First-principles data

At the r2SCAN ΔSCF on r2SCAN+rVV10 geometries level, a surface Ru atom (bonded to 6 Al and 4 Ru, and to F of the adsorbate; level with the adsorbate-free surface's top heavy atom) beside adsorbed atomic F on clean RuAl(110) (adsorbate coverage of 1.00 per nm²) (remark: its lab check passed, but had no case like this) shows a ruthenium 3d5/2 core-electron binding energy shift (ΔCEBE) from the same level in the substrate of -0.15 eV, a Ru 3d5/2 BE shift from the substrate line (initial-state part only) of 0.02 eV and a Ru 3d5/2 XPS shift due to final-state effects, measured from the substrate's own peak of -0.17 eV.